Within r2SCAN, at 300 K with vibrations, FHSr (P-62m) is found to have a mean atomic volume at T = 300 K (r²SCAN, lattice vibrations included) of 15.46 Å³/atom.
BiSn2Te2 (bismuth tin telluride) (R-3m) was studied in r2SCAN meta-GGA, where its theoretical density equals 7.07 g/cm3, its energy relative to competing phases equals 60 meV atom⁻¹, its cohesive energy E_c equals 2.82 eV atom⁻¹ and its density of states at the Fermi energy equals 0.05 per eV per atom.
Within derived from harmonic phonons (r2SCAN+U, with PBE+U's Born charges), MgCrF6 (R-3) is found to have a r2SCAN+U lattice heat capacity per unit volume at 298 K in the harmonic approximation of 2.75 MJ/(m³·K).
intermetallic LuCd2 (P6/mmm) was studied in r2SCAN+rVV10, where its formation enthalpy equals -0.30 eV atom⁻¹.
Within r2SCAN+U+rVV10, averaged at 300 K, InCrO3 (indium chromium oxide) (R-3) is found to have an average hole effective mass of 2.35 m_0.
Within r2SCAN+U, NaCuCo2O4 (P-3m1) is found to have a theoretical density of 5.82 g/cm3 and an energy relative to competing phases of 1 meV atom⁻¹.
LiAlH4 (I41/a) was studied in r2SCAN meta-GGA, where its total magnetic moment per atom equals 0.00 μB per atom.
KRh2P2 (I4/mmm) (compare: elements) was studied in BEEF-vdW, where its energy of formation ΔE_f at the BEEF-vdW level equals -0.735 eV atom⁻¹ and its standard deviation σ_BEEF of the formation energy E_f equals 0.053 eV atom⁻¹.